monoclinic LaIn2BiSe4 (P2/m, monoclinic), neutral v_In center (site 2 of 2), 32-atom supercell, elemental reference states / r²SCAN / energy of formation 0.60 eV
rhombohedral WPt5(10-10) surface (R32, rhombohedral), slab thickness = 5.5 Å / GGA-PBEsol / electronic DOS in a window of about ±0.2 eV centered on the Fermi energy 0.884 states/eV per atom